Calculated properties

When the (113) surface of Fe3Ir8 (C2/m) is calculated with r2SCAN+rVV10, the surface energy is 2.72 J/m².
We ran r2SCAN+U on V2ScO6 (P-1) and found that its formation energy is -2.81 eV per atom.
We ran r2SCAN+rVV10 on NaAsTe2 (C2) and found that its volume is 30.1 Å³ per atom.
When HfGa2MgN4 (I-42m) is calculated with G0W0@HSE06, the least direct gap by G0W0 from HSE06 is 4.61 eV and the excess of the least direct gap over the band gap by G0W0 from HSE06 is 0.65 eV.
When CaCN2 (R-3m) is calculated with diffusion Monte Carlo on cohesion (with LDA's fixed nodes), the cohesive energy by diffusion Monte Carlo is 5.77 eV per atom.
We ran DFT-HSE06 on rock-salt NaCl (Fm-3m) and found that its computed least direct gap is 6.55 eV. Measurements on NaCl (Fm-3m) find a band gap of 8.5 eV (NaCl structure, approximate value).
When BaGe2P2 (P4_2mc) is calculated with DFT-r2SCAN, the shear modulus is 35 GPa and the Young's modulus is 86 GPa.
When Ru3Sr2O8 (C2/m) is calculated with DFT-r2SCAN, the magnetic moment is 0.00 μB per atom.